First-principles data

DFT (r2SCAN) predicts that chlorine replacing tellurium complexed with indium replacing cadmium in zinc-blende CdTe (0 charge state, C_3v configuration) has a mean bond length d_Cl–Cd from the defect Cl to its 3 nearest Cd atoms (64-atom host supercell, 1×1×1 k-mesh) of 2.752 Å and a total spin magnetic moment of 0 μ_B.